DFT results

Calculations on a surface O atom (bonded to H and 2 Ti; level with the adsorbate-free surface's top heavy atom) beside reacted acetylacetone (enol) (split into C5H7O2 (on Ti) and H (on O)) on clean (110) face of TiO2 in the rutile structure (coverage = 0.87/nm2) with r²SCAN+rVV10 (remark: other products may be lower) yield a d(O–H) of 0.97 Å, a min. O-Ti bond distance of 2.02 Å and a max. O-Ti bond distance of 2.03 Å.